Within ωB97M-V//ωB97X-D3(BJ), gaseous GaFBr2 (name: dibromofluorogallium) (remark: not checked against measurements) is found to have an adiabatic IE of 10.85 eV, an EA_v of 0.65 eV, an AEA of 1.97 eV and an anion vertical detachment energy of 3.22 eV.
the isolated neutral K–In diatomic system (lowest state found, E(AB) − E(A) − E(B)) was studied in scalar-relativistic LDA (remark: not checked against measurements), where its E<sub>int</sub> at R = 2 Å equals 3.653 eV, its E<sub>int</sub> at R = 2.2 Å equals 1.638 eV, its E<sub>int</sub> at R = 2.4 Å equals 0.587 eV, its E<sub>int</sub> at R = 2.6 Å equals 0.020 eV, its E<sub>int</sub> at R = 2.8 Å equals -0.424 eV and its E<sub>int</sub> at R = 3 Å equals -0.655 eV.